Calculated properties

formula  space group  case  functional  remark  result
hexagonal Nb₃S₄  P6₃/m, hexagonal  point defect Cl_S (6-fold site), 1 out of 16  PBE  doubtful  average DOS within approximately ±0.4 eV of the Fermi level 0.331 states/eV per atom
orthorhombic Co₂FePt  Pmmm, orthorhombic  -  PBE  -  average DOS within approximately ±0.2 eV of the Fermi level 0.938 states/eV per atom; average Fermi velocity 3.049 10⁵ m/s; spin polarisation near the Fermi level -62.65 %; largest single-site spin moment (m_max) 2.671 μB
WMo3O12  Cm  -  rev-vdW-DF2  -  a 14.56 Å; cell parameter along the b axis 7.442 Å; unit-cell parameter c 3.868 Å; density 5.406 g/cm³; average nearest-neighbor distance 1.778 Å; cell angle beta (conventional cell) 103.4 degrees
Ga2AlAs3  I-4m2  (100) surface, 4.1 Å film  PBE  -  calculated band gap 1.61 eV
monoclinic Co₂Fe₅MnNiPt  Pm, monoclinic  -  revPBE  -  average DOS within approximately ±0.4 eV of the Fermi level 0.907 states/eV per atom; spin polarisation near the Fermi level -52.30 %; largest single-site spin moment (m_max) 2.933 μB
monoclinic BaCClNS  P2₁/m, monoclinic  (010) surface, 9.2 Å slab  PBEsol  -  E_vac − E_CBM 1.75 eV
PtGe2  Pnnm  (100) surface, 8.6 Å film  PBEsol  -  average nearest-neighbor distance 2.459 Å; z_max − z_min of the slab's atomic positions 7.873 Å; shortest nearest-neighbor distance 2.442 Å
rhombohedral AlAu₄  R3̄m, rhombohedral  point defect In_Al, 1 out of 7  PBEsol  -  a 2.998 Å; unit-cell parameter c 32.68 Å; doped-site bond distance d_avg, averaged over the 12 nearest neighbours 2.897 Å; volumetric strain based on volume per atom 1.293 %